DFT results

At the transition-state theory on optB88-vdW//r²SCAN+rVV10 level, tris(acetylacetonato)ruthenium adsorbed on a full inhibitor layer of acetic acid (bound by AcOH → C2H3O2* + ½ H2; 7.6 per nm²), less one molecule per cell, on bare (0001) face of ruthenium (surface cell area 1.57 nm²) (remark: not checked against measurements; with estimated vibrations) shows an Arrhenius Ea for molecular desorption at 250 °C of 1.26 eV, a base-10 logarithm of the rate constant for desorption of the intact molecule in s⁻¹ at 150 °C of 4.5, a base-10 logarithm of the rate constant for desorption of the intact molecule in s⁻¹ at 250 °C of 7.4 and a base-10 logarithm of the rate constant for desorption of the intact molecule in s⁻¹ at 350 °C of 9.3. According to transition-state theory on optB88-vdW//r²SCAN+rVV10, tetrakis(dimethylamido)hafnium adsorbed on a full inhibitor layer of butanethiol (bound by BuSH + OH* → C4H9S* + H2O; 3.8 per nm²), less one molecule per cell, on model Ru native oxide: disordered RuO2 overlayer on Ru(0001), 3.8 OH per nm² (surface cell area 1.57 nm²) (remark: not checked against measurements; its electronic state is in doubt; one patch of a glass that a learned potential made; the reference layer relaxed to a lower form; with estimated vibrations) has an Arrhenius Ea for molecular desorption at 250 °C of 1.32 eV, a base-10 logarithm of the rate constant for desorption of the intact molecule in s⁻¹ at 150 °C of 3.3, a base-10 logarithm of the rate constant for desorption of the intact molecule in s⁻¹ at 250 °C of 6.4 and a base-10 logarithm of the rate constant for desorption of the intact molecule in s⁻¹ at 350 °C of 8.4. At the transition-state theory on r²SCAN+rVV10 level, bis(ethylcyclopentadienyl)ruthenium adsorbed on a full inhibitor layer of aniline (bound by aniline → C6H6N* + ½ H2; 3.9 per nm²), less one molecule per cell, on bare Cu(100) (1.01 nm² cell) (remark: not checked against measurements; crowded by its periodic images; with estimated vibrations) shows an Arrhenius Ea for molecular desorption at 250 °C of 0.84 eV, a log10(A_des / s⁻¹) for molecular desorption at 250 °C of 18.2, a base-10 logarithm of the rate constant for desorption of the intact molecule in s⁻¹ at 150 °C of 8.2, a base-10 logarithm of the rate constant for desorption of the intact molecule in s⁻¹ at 250 °C of 10.1 and a base-10 logarithm of the rate constant for desorption of the intact molecule in s⁻¹ at 350 °C of 11.4. According to transition-state theory on ωB97M-V//r²SCAN+rVV10, butanethiol adsorbed on OH-covered m-HfO2(-111) (terminal hydroxyls: 2.3 nm⁻², bridging hydroxyls: 2.3 nm⁻²) (surface cell area 1.31 nm²) (remark: not checked against measurements) has an Arrhenius Ea for molecular desorption at 250 °C of 1.17 eV, a base-10 logarithm of the rate constant for desorption of the intact molecule in s⁻¹ at 150 °C of 4.1, a base-10 logarithm of the rate constant for desorption of the intact molecule in s⁻¹ at 250 °C of 6.8, a base-10 logarithm of the rate constant for desorption of the intact molecule in s⁻¹ at 350 °C of 8.5 and a base-10 logarithm of the rate constant for desorption of the intact molecule in s⁻¹ at 450 °C of 9.8. According to transition-state theory on r²SCAN+rVV10, H2 adsorbed on amorphous WO3 with 4.1 OH per nm² (a model of tungsten's native oxide), carrying the product of O-H* + Mo(cht)(CO)3 → O-Mo(CO)3(cht·H)* (surface cell area 1.46 nm²) (remark: not checked against measurements; one patch of a glass that a learned potential made; the precursor's own reaction is doubtful) has an Arrhenius Ea for molecular desorption at 250 °C of 0.01 eV, a log10(A_des / s⁻¹) for molecular desorption at 250 °C of 12.4, a base-10 logarithm of the rate constant for desorption of the intact molecule in s⁻¹ at 150 °C of 12.3, a base-10 logarithm of the rate constant for desorption of the intact molecule in s⁻¹ at 250 °C of 12.3, a base-10 logarithm of the rate constant for desorption of the intact molecule in s⁻¹ at 350 °C of 12.3 and a base-10 logarithm of the rate constant for desorption of the intact molecule in s⁻¹ at 450 °C of 12.3. According to transition-state theory on r²SCAN+rVV10, Hf(NO3)4 adsorbed on model of the native oxide film on cobalt, wurtzite CoO(0001) with bridging OH at a surface density of 5.7 nm⁻² (surface cell area 1.40 nm²) (remark: not checked against measurements; includes a rearrangement of the surface; the adsorbed molecule has a nearly broken bond) has an Arrhenius Ea for molecular desorption at 250 °C of 2.78 eV, a log10(A_des / s⁻¹) for molecular desorption at 250 °C of 18.3, a base-10 logarithm of the rate constant for desorption of the intact molecule in s⁻¹ at 150 °C of -14.9, a base-10 logarithm of the rate constant for desorption of the intact molecule in s⁻¹ at 250 °C of -8.5, a base-10 logarithm of the rate constant for desorption of the intact molecule in s⁻¹ at 350 °C of -4.2 and a base-10 logarithm of the rate constant for desorption of the intact molecule in s⁻¹ at 450 °C of -1.1. According to transition-state theory on rev-vdW-DF2//r²SCAN+rVV10, HfCl4 adsorbed on a full inhibitor layer of 1,2-ethanedithiol (bound by ethanedithiol → C2H5S2* + ½ H2; 3.4 per nm²), less one molecule per cell, on bare W(110) (1.48 nm² cell) (remark: not checked against measurements; with estimated vibrations) has an Arrhenius Ea for molecular desorption at 250 °C of 2.27 eV, a base-10 logarithm of the rate constant for desorption of the intact molecule in s⁻¹ at 150 °C of -8.8, a base-10 logarithm of the rate constant for desorption of the intact molecule in s⁻¹ at 250 °C of -3.6 and a base-10 logarithm of the rate constant for desorption of the intact molecule in s⁻¹ at 350 °C of -0.1. At the transition-state theory on HSE06-D3(BJ)//r²SCAN+rVV10 level, bis(ethylcyclopentadienyl)ruthenium adsorbed on a full inhibitor layer of benzoic acid (bound by PhCOOH + OH* → C7H5O2* + H2O; 3.4 per nm²), less one molecule per cell, on a-SiO2 (4.1 OH/nm²) (surface cell area 1.45 nm²) (remark: not checked against measurements; one patch of a glass that a learned potential made; the slab has a lower form; with estimated vibrations) shows an Arrhenius Ea for molecular desorption at 250 °C of 1.15 eV, a base-10 logarithm of the rate constant for desorption of the intact molecule in s⁻¹ at 150 °C of 4.6, a base-10 logarithm of the rate constant for desorption of the intact molecule in s⁻¹ at 250 °C of 7.2 and a base-10 logarithm of the rate constant for desorption of the intact molecule in s⁻¹ at 350 °C of 9.0.